{"formula": "Ca2 Cl5 Rb1", "sg": "Immm, no. 71", "case": "(100)-oriented surface, slab thickness = 10.5 Å", "xc": "r2SCAN", "γ_surf [J/m^2]": 0.34}